Calculated properties

We ran DFT-PBE on Pb2ZrTiO6 (I4mm) (remark: doubtful) and found that its cell parameter along the c axis is 8.660 angstrom.
We ran DFT-PBEsol on In₃Sn₂ (Fmmm) (+1.6% biaxial strain in the (001) plane) and found that its electronic density of states near the Fermi level (within about 0.2 eV) is 0.509 states/eV per atom and its mean in-plane stress (negative in compression) is 0.485 GPa.
We ran PBE+U on GdPtSn₃ (Pm-3m) and found that its lattice parameter along the a axis is 7.108 angstrom.
When MgTiO3 (C2/m) is calculated with rigid-ion Morse (force field) (remark: doubtful: it relaxed to a cell whose proportions differ from the given one's by over 8%), the lowest optical phonon frequency at Γ (imaginary shown as negative) is 122.1 cm-1.
We ran DFT-PBE on potassium tantalate (KTaO₃) (Pm-3m) (-0.8% biaxial strain in the (001) plane) and found that its ε∞ (isotropic average) is 5.330, its isotropically averaged refractive index n(λ → ∞) is 2.309 and its Δn (ne − no) is 0.006. Experiment gives unstrained KTaO3 (Pm-3m) an electronic permittivity of 4.592. Experiment gives unstrained KTaO3 (cubic perovskite, Pm-3m) a refractive index of 2.24 (at 633 nm, 298 K).
When Ir₃Ni₅ (Cmm2) is calculated with DFT-PBE, the computed band gap is 0.00 eV.
When BeZn₂S₂Se (P3m1) is calculated with DFT-PBE, the G_Hill is 34.63 GPa, the E_VRH is 89.19 GPa, the elastic constant C11 is 116.5 GPa, the elastic constant C12 is 46.23 GPa and the elastic constant C13 is 39.31 GPa.
We ran DFT-PBEsol on IrNiGe (P63/mmc) and found that its mass density is 13.61 g/cm^3, its average nearest-neighbor distance is 2.479 angstrom, its lattice parameter along the a axis is 4.164 angstrom, its cell parameter along the c axis is 5.257 angstrom and its mean distance between the iridium site and the 11 closest atoms is 2.628 angstrom.
We ran DFT-PBEsol on InGaAlSb₃ (Cm) and found that its mean distance between the antimony site and the 4 closest atoms is 2.714 angstrom.
When ordered Cd₀.₂₅Zn₀.₇₅O (P-43m) is calculated with MACE-MPA-0+D3(BJ) (machine-learned potential), the E_f is -1.45 eV atom⁻¹.
We ran GFN1-xTB (tight binding) on silicon carbide (SiC) (R-3m) (+1.6% uniaxial strain along [11-20]) and found that its strain-induced change in total energy is 2.972 meV atom⁻¹ and its uniaxial stress (+ tensile, − compressive) is 5.088 GPa.
When a sheet of GaTe is calculated with DFT-PBEsol, the electron affinity is 3.54 eV.